crystal; space group; case; method; remark; E_b,n (classical, CC diagram, q = 0 before capture) [eV]; Marcus barrier for hole capture in charge state -1 [eV]
4H-SiC; P63mc; Mg on Si's site next to P on C's site, on the quasi-cubic site of C and the quasi-cubic site of Si, net spin 1 μB at charge 0 and 0 μB at charge -1; DD-r2SCAN; such barriers missed their lab check, and real ones can be far lower; 2.31; 0.23